Simulation summary

Compound, Symmetry, Case, Method, Remark, Result
the gas-phase reaction HfCp2(OH)2 → HfCp2(OH) + OH, -, -, a collision-limit estimate on ωB97M-V//PBE0-D3(BJ), not checked against measurements, "maximum possible log10 k∞ at 200 °C, k∞ in s⁻¹ -32.9; maximum possible log10 k∞ at 300 °C, k∞ in s⁻¹ -23.9; maximum possible log10 k∞ at 400 °C, k∞ in s⁻¹ -17.6"
gas-phase reaction cyclo[C(CH2CH3)CH2CH2CH2CH2CH] → cyclo[C(CH2CH3)CHCH2CH2CHCH] + H2, -, -, optB88-vdW//PBE0-D3(BJ), the same calculation in ωB97M-V missed its lab check on main-group barriers, "activation enthalpy ΔH‡ at 298 K, one step 220.2 kJ mol⁻¹"
gaseous Rh(acac)(cod), -, "name: (acetylacetonato)(1,5-cyclooctadiene)rhodium", binary-encounter-Bethe (BEB) theory on Hartree-Fock orbitals with an ωB97M-V threshold, not checked against measurements; Hartree-Fock's electronic state may differ from DFT's, peak electron-impact total ionization cross section (TICS) 38.9 Å²; electron energy E_max at peak ionization cross section 78 eV
aqueous-phase [MoCl₂(OH)₃(H₂O)]−, -, "octahedral coordination, spin triplet", ωB97M-V/SMD//B3LYP-D4 with 12 explicit outer waters, -, net IAO charge on the outer-sphere waters -0.14 e
gas-phase reaction SeCl(NHtBu) → SeCl + NHtBu, -, -, a collision-limit estimate on r2SCAN-D4//PBE0-D3(BJ), not checked against measurements, "maximum possible log10 k∞ at 200 °C, k∞ in s⁻¹ -7.7; maximum possible log10 k∞ at 300 °C, k∞ in s⁻¹ -3.1; maximum possible log10 k∞ at 400 °C, k∞ in s⁻¹ 0.2"
MgO, Fm3̄m, "under (001)[100] shear, all other stress components relaxed", r2SCAN meta-GGA, -, E_strain at shear strain γ = 1.4% 0.9 meV/atom; E_strain at shear strain γ = 3.5% 5.6 meV/atom; E_strain at shear strain γ = 7% 22.4 meV/atom; E_strain at shear strain γ = 10.5% 50.1 meV/atom; E_strain at shear strain γ = 14% 88.2 meV/atom; E_strain at shear strain γ = 17.5% 135.8 meV/atom
gas-phase reaction Cu(OEt) → Cu(OH) + C2H4, -, -, r2SCAN-D4//PBE0-D3(BJ), not checked against measurements, 298 K reaction enthalpy 62.1 kJ mol⁻¹
monoclinic As₂Se₃, P2₁/c, "La-on-As substitution, Wyckoff position 4e, coordinated by 3 Se at 2.42 Å on average", r2SCAN+rVV10 with HSE06 band edges, less sure for a partly filled d or f shell, (2+/0) charge transition level above the VBM 0.36 eV; (2+/0) charge transition level below the CBM 1.64 eV
gas-phase reaction TiCl(OMe)3 → TiCl(OMe)2 + OMe, -, -, a collision-limit estimate on r2SCAN-D4//PBE0-D3(BJ), not checked against measurements, "maximum possible log10 k∞ at 200 °C, k∞ in s⁻¹ -24.0; maximum possible log10 k∞ at 300 °C, k∞ in s⁻¹ -16.4; maximum possible log10 k∞ at 400 °C, k∞ in s⁻¹ -11.0"
bixbyite In₂O₃, Ia3̄, "interstitial F atom, using elemental reference phases for the atomic chemical potentials", r2SCAN with HSE06 band edges, a lower state may be missing; not checked against measurements, ΔHf (EF = E_VBM + Eg/2) -0.64 eV; equilibrium charge state for a mid-gap Fermi level -1 e
amorphous ternary oxide containing gallium and zinc in a mole ratio of 1 to 2, -, "Ga atom (bonded to 4 O; 3.86 Å from the defect) at interstitial H (charge +1; as a hydroxyl; nearest metals Ga at 2.4 Å, Zn at 2.5 Å, Zn at 2.5 Å, Zn at 2.6 Å and Zn at 2.8 Å)", HSE06 on r2SCAN geometries, such values missed their lab check; a learned potential made the glass; includes a lasting rearrangement of the glass, ⁷¹Ga C_Q -18.1 MHz
fluorine incorporated in place of oxygen in the amorphous Ga₂O₃ network, -, "O site, d(Ga–O) = 1.86, 1.86, 1.91 Å in the defect-free cell, EF = E_CBM, chemical potentials from ½F₂ and ½O₂", HSE06 (relaxed in HSE06), a learned potential made the glass; not checked against measurements; one site in one model, energy required to form the defect in charge state +1 0.90 eV